{"formula": "(0001) surface of β-Si₃N₄ covered by 6.0 NH₂ and 6.0 NH per nm²", "case": "reaction N-AlEt2* + NH3 → N-AlEt(NH2)* + C2H6 (co-reactant's ligand exchange; following N-H* + AlEt3 → N-AlEt2* + C2H6; the grafted Al is bonded to one N and two NH2 of the surface), surface supercell of 1.50 nm²", "xc": "transition-state theory on r²SCAN+rVV10", "remark": "this method missed its lab check on barriers; a higher saddle may lie on the way; a lower path may exist", "log10(k/s⁻¹) from the adsorbed state at 300 °C": -2.7, "log10(k/s⁻¹) from the adsorbed state at 400 °C": -0.5}
{"formula": "otherwise H-covered Si(001) with a (2×1) reconstruction", "case": "reaction SiCl4(g) → SiCl3* + Cl* (dissociative adsorption; SiCl3 goes to the Ge atom and Cl to the Si atom) at the two atoms of one dimer (bare Si and bare Ge), surface supercell of 2.36 nm²", "xc": "transition-state theory on rev-vdW-DF2//r²SCAN+rVV10", "remark": "r2SCAN+rVV10 missed its lab check on barriers", "log10(k/s⁻¹) from the adsorbed state at 800 °C": 10.2, "log10(k/s⁻¹) from the adsorbed state at 1000 °C": 10.4}
{"formula": "clean Si(001)-2×1, strained by +1.5% in its plane", "case": "reaction Ge2H6(g) → GeH3* + GeH3* (dissociative adsorption; the two halves go to facing atoms of two dimer rows) at whichever two nearby dimer atoms give the lowest path (bare Si and bare Si), 2.44 nm² cell", "xc": "transition-state theory on rev-vdW-DF2//r²SCAN+rVV10", "remark": "r2SCAN+rVV10 missed its lab check on barriers; a barrierless path may exist; a spin crossing wasn't calculated; the path was followed in a higher electronic state", "log10(k/s⁻¹) from the adsorbed state at 800 °C": 10.6, "log10(k/s⁻¹) from the adsorbed state at 1000 °C": 10.9}
{"formula": "amorphous SiO2 with 4.1 OH per nm²", "case": "etch step (*O)2SiF2 + HF(g) + H2O(g) → (*O)SiF3 + *OH + H2O(g) (HF breaking the Si-O back bond, with H2O as the proton's relay), at a site where one Si atom starts bonded to F at 1.58, F at 1.58, O at 1.59, O at 1.61 Å, 1.45 nm² cell", "xc": "transition-state theory on ωB97M-V//r²SCAN+rVV10", "remark": "r2SCAN+rVV10 missed its lab check on barriers; one patch of a glass that a learned potential made; one site of one small amorphous model; the products lie above the transition state; the reference surface relaxed to a lower form; the surface is metastable, as it has a lower form", "log10(k/s⁻¹) from the adsorbed state at 25 °C": -0.3, "log10(k/s⁻¹) from the adsorbed state at 250 °C": 4.6, "log10(k/s⁻¹) from the adsorbed state at 600 °C": 7.2}
{"formula": "bare GaN(101̄0) slab with one Sc replacing the nearest like top-layer atom that is not bonded to the active site", "case": "reaction NH3(g) → NH2* + H* (dissociative adsorption; NH2 goes to the Ga atom and H to the N atom) at two bonded surface atoms (bare Ga and bare N), surface supercell of 1.32 nm²", "xc": "transition-state theory on r²SCAN+rVV10", "remark": "this method missed its lab check on barriers; the adsorbed state is at another site", "log10(k/s⁻¹) from the adsorbed state at 700 °C": 9.0, "log10(k/s⁻¹) from the adsorbed state at 900 °C": 9.8, "log10(k/s⁻¹) from the adsorbed state at 1100 °C": 10.3}
{"formula": "hydrogen-terminated 4H-SiC(112̄0) surface", "case": "reaction SiH2(g) + H* → SiH3* (insertion in a surface bond) at a surface Si atom, surface supercell of 1.07 nm²", "xc": "transition-state theory on RPBE//r²SCAN+rVV10", "remark": "not checked against measurements", "log10(k/s⁻¹) from the adsorbed state at 1100 °C": 12.4}
{"formula": "HfF4(100)", "case": "ligand transfer F* + AlCl(CH3)2 → CH3* + AlFCl(CH3), which hands CH3 to a top Hf atom (originally bonded to 6 F), 1.52 nm² cell", "xc": "transition-state theory on ωB97M-V//r²SCAN+rVV10", "remark": "r2SCAN+rVV10 missed its lab check on barriers; a higher saddle may lie on the way; a lower path may exist; the barrier may be largely the molecule's release from another site; the products lie above the transition state", "log10(k/s⁻¹) from the adsorbed state at 150 °C": -2.6, "log10(k/s⁻¹) from the adsorbed state at 250 °C": 0.2, "log10(k/s⁻¹) from the adsorbed state at 350 °C": 2.1}
{"formula": "aminated m-HfO₂(001) with 3.8 bridging NH₂ and 3.8 bridging OH per nm²", "case": "etch step *Hf + *OH + HF(g) + H2O(g) → *Hf-F + H2O(g) + H2O(g) (HF turning OH into H2O, with H2O as the proton's relay), cell area 1.06 nm²", "xc": "transition-state theory on HSE06-D3(BJ)//r²SCAN+rVV10", "remark": "not checked against measurements; a barrierless path may exist; the products lie above the transition state; the surface is metastable, as it has a lower form", "log10(k/s⁻¹) from the adsorbed state at 25 °C": 11.7, "log10(k/s⁻¹) from the adsorbed state at 250 °C": 11.9, "log10(k/s⁻¹) from the adsorbed state at 600 °C": 12.0}
{"formula": "hydroxylated monoclinic ZrO2(-111), with 4.5 bridging OH per nm²", "case": "reaction O-Zr(NMe2)3* + O3 → O-Zr(NMe2)2(NMeCH2-OOOH)* (oxidant's insertion; following O-H* + Zr(NMe2)4 → O-Zr(NMe2)3* + HNMe2; the grafted Zr is bonded to two O of the surface), 1.33 nm² cell", "xc": "transition-state theory on HSE06-D3(BJ)//r²SCAN+rVV10", "remark": "not checked against measurements; a higher saddle may lie on the way; a lower path may exist; an electron probably moves on adsorption; one determinant describes ozone poorly; the surface has already gained unpaired spins", "log10(k/s⁻¹) from the adsorbed state at 100 °C": -1.0, "log10(k/s⁻¹) from the adsorbed state at 200 °C": 2.1, "log10(k/s⁻¹) from the adsorbed state at 300 °C": 4.2, "log10(k/s⁻¹) from the adsorbed state at 400 °C": 5.7}
{"formula": "H-covered Ge(111)", "case": "reaction H* + H* → H2(g) (recombinative desorption) at two neighbouring top atoms (Ge-H and Ge-H), 1.25 nm² cell", "xc": "transition-state theory on RPBE//r²SCAN+rVV10", "remark": "r2SCAN+rVV10 missed its lab check on barriers", "lg(k/s⁻¹) at 300 °C": 0.4, "lg(k/s⁻¹) at 400 °C": 2.3, "lg(k/s⁻¹) at 500 °C": 3.7}